Computed values

DFT (PBEsol) gives Pt on Co's site in CoSi2 (Fm-3m) (remark: not checked against measurements) a formation energy relative to that of Pt's most stable site (extreme Co-rich limit, where a native defect costs no energy) of 0.00 eV, a formation energy relative to that of Pt's most stable site (extreme Si-rich limit, where a native defect costs no energy) of 0.00 eV and a formation energy relative to that of Pt's most stable site (chemical potentials midway between their two extremes) of 0.00 eV. DFT (r2SCAN) predicts that Pt_Ti in orthorhombic titanium silicide TiSi2 (Fddd) (a shortest, b intermediate, c longest) (remark: not checked against measurements) has a formation energy relative to that of Pt's most stable site (extreme Ti-rich limit, where a native defect costs no energy) of 1.38 eV, a formation energy relative to that of Pt's most stable site (extreme Si-rich limit, where a native defect costs no energy) of 0.00 eV and a formation energy relative to that of Pt's most stable site (chemical potentials midway between their two extremes) of 0.00 eV.